Crystal  Case  Functional  C-O distance in the transition state (breaking bond) [Å]  Magnitude of the transition state's imaginary frequency (rigid slab) [cm-1]  Net Bader charge on the adsorbate in the transition state [e]  Zero-point correction to the forward barrier [eV]
HCOOH* → HCO* + OH* step on acac-precovered Ru(0001) (2.5 acac nm⁻²)  1.59 nm² cell, acac: acetylacetonate  rev-vdW-DF2  1.95  274  -0.73  -0.06